- ScAl3 [Pm-3m], interstitial Cl diffusion, Cl adjacent to 3 Al and 2 Sc at the highest saddle of the three-dimensional diffusion path, with host Al shifted out of lattice positions: r²SCAN Bader charge on Cl -1.40 e, Bader atomic volume of chlorine 19.2 Å³
- amorphous In-Ga-Zn-O (In:Ga:Zn = 4:1:1), In atom (bonded to 6 O at 2.05 to 2.38 Å), quenched sample no. 4, free of defects: LAK on r²SCAN geometries (remark: such values missed their lab check, which had only other elements; a learned potential made the glass; the sign means little, as η is near 1) quadrupole coupling constant C_Q of ¹¹⁵In -150 MHz
- substrate-free HfO2 film 6 cation layers thick, cut parallel to the (001) plane of the monoclinic P21/c crystal, with 1 adsorbed H2O per face in a 26 Å² surface unit cell: HSE06 on r²SCAN+rVV10 geometries (remark: the same calculation in r2SCAN+rVV10 missed its lab check) surface energy σ (mean of both faces, relative to the crystal and free H2O at 0 K) 0.46 J/m2, E_ads per H2O on the clean slab (negative if exothermic) -1.898 eV
- a free-standing (112) film of 8 cation layers cut from tetragonal (P42/nmc) ZrO2, indexed on a 3.6 × 3.6 × 5.2 Å cell, at +3% biaxial strain, bare: r²SCAN+rVV10 (remark: not checked against measurements) energy of the equally strained parent crystal relative to the unstrained bulk monoclinic (P21/c) phase 108.7 meV per cation